InScO3 [R32], +0.75% shear strain between [1-100] and [0001] / GGA-PBEsol / energy relative to the unstrained cell 0.150 meV/atom / shear stress 0.521 GPa